DFT results

bare Ir(111), band of the symmetric Si-C stretch of CH3 bonded to Si (one mode per cell) at the reacting site before the step SiMe3* → SiMe2* + Me* (earlier: SiMe3(NMe2) dissociates at its bond to NMe2), 1.0 nm² cell by rev-vdW-DF2 → average length of the stretching bonds 1.898 Å
4H-SiC, F in an interstitial position neighboring a S-on-C substitution, most stable configuration of each charge state by r2SCAN (remark: not checked against measurements) → trap level Et − Ev (0/+) 2.29 eV, shift per unit pressure of the (+1/0) defect level measured from the valence band edge, ET − EV 2 meV/GPa, d[EC − ε(+1/0)]/dP 1 meV/GPa
amorphous In-Ga-Zn-O (In:Ga:Zn = 1:4:1), O atom (bonded to 3 Ga; 3.58 Å from the defect) at interstitial H (charge +1; as a hydroxyl; nearest metals Ga at 2.4 Å, Ga at 2.4 Å, Ga at 2.7 Å, In at 3.1 Å and Ga at 3.1 Å) by r2SCAN (remark: such values missed their lab check; a learned potential made the glass) → NQCC C_Q for ¹⁷O 6.06 MHz, electric-field-gradient (EFG) asymmetry η 0.12
the gas-phase oxidative addition IrCl3 + SiH2Cl2 → IrH(SiHCl2)Cl3 by ωB97X-D3(BJ) (remark: a species has a lower, rearranged form; a species is a high-lying triplet, not what would really form) → r(Si···H) in the product (cleaved bond) 1.97 Å, Mayer bond order of the broken Si-H bond in the product 0.27, d(Ir–Si) of the new bond in the product 2.40 Å, MBO(Ir–Si) for the new bond in the product 0.72, d(Ir–H) of the new bond in the product 1.61 Å, MBO(Ir–H) for the new bond in the product 0.64
Hf1 N1 [Fm-3m], freestanding nanowire (growth direction [110], diameter 0.43 nm), wire stoichiometry Hf₂N₂, 4 atoms in the 1D unit cell, competing state with no spin polarization by PBEsol on rescaled r2SCAN geometries (remark: not checked against measurements; another spin state competes) → ballistic conductance per unit cross-sectional area along the wire at 300 K 2.15 ×10¹⁵ S/m²
wurtzite ZnS doped with 33.3% Mg on the cation sites, 0 GPa, Zn₃₂Mg₁₆S₄₈ quasirandom supercell, single configuration, one polar domain by r2SCAN+rVV10 → e33^clamped-ion -0.60 C m⁻², internal-strain part of the piezoelectric stress constant e33 0.97 C m⁻², clamped-ion C33 165 GPa
pristine MgO(100), C atom (bonded to 3 H and C; one of 2 alike) of intact adsorbed acetylacetone (enol), adsorbed at an areal density of 0.71/nm² by r2SCAN ΔSCF on r2SCAN+rVV10 geometries (remark: not checked against measurements; at best metastable, as a reacted form is lower) → C 1s BE shift relative to the free Hacac molecule (C bonded to 3 H and C), 2-atom average -0.58 eV, initial-state part of the C 1s shift (relative to C bonded to 3 H and C in gaseous Hacac, a mean over 2 such atoms) 0.38 eV, final-state (screening) part of the C 1s shift (relative to C bonded to 3 H and C in gaseous Hacac, a mean over 2 such atoms) -0.96 eV
isolated Mn adatom at the B-type step (triangular microfacet) on Rh(111) by transition-state theory on RPBE with PBEsol's prefactor (remark: the same calculation in r2SCAN+rVV10 missed its lab check on barriers) → Γ_edge per path for hops along the step foot at 25 °C 1e+07 s⁻¹, Γ_edge per path for hops along the step foot at 100 °C 1.2e+08 s⁻¹, Γ_edge per path for hops along the step foot at 250 °C 2e+09 s⁻¹, Γ_edge per path for hops along the step foot at 400 °C 9.8e+09 s⁻¹
interstitial O near the interfaces of the HfO₂/SiO₂/Si(110) structure, 4.1 Å into the amorphous HfO2 from interface 3, the second interface of SiO2 with HfO2, bonded to 2 Hf + 1 O at charge 0, bonded to 3 Hf at charge -2, Fermi level at the VBM of Si, against O2 molecules by HSE06 (remark: one site in one model; the defect moves or rebonds away from this site; its depth differs with its charge; not checked against measurements) → defect formation energy in charge state -2 -2.28 eV
aminated monoclinic HfO2(001), with 3.8 bridging NH2 and 3.8 bridging OH per nm², recoil ejection of H from the surface, kick along the outward normal to the H atom, which has 1 H-N bond to the surface and is outermost, 1.06 nm² cell at 0 K by r2SCAN+rVV10 on r2SCAN geometries (remark: not checked against measurements) → neutral H removal energy at frozen geometry 5.11 eV
baddeleyite (ZrO₂), Nb-on-Zr substitution neighboring a La-on-Zr substitution, charge +1, spin 1/2, about C1 symmetry, nucleus: O with 1 O at 2.10 Å and 4 Zr at 2.21 to 2.51 Å, with the most spin by HSE06 (remark: a lower, rearranged state exists) → p-projected spin magnetization within the atom's PAW sphere 0.413 electrons
Sb_4/H:Si(100)-(2×1), each dimer atom singly H-capped, most favorable lying-down configuration by r2SCAN+rVV10 (remark: the flat form isn't level) → smallest Sb-Sb separation within the cluster 2.77 Å, shortest bond length to surface H 2.96 Å, cluster charge by Bader (QTAIM) partitioning 0.08 e, total Hirshfeld spin moment of the cluster 0.0 Bohr magnetons, adhesion energy from a single-point free-cluster reference at the supported geometry (positive if bound) 0.50 eV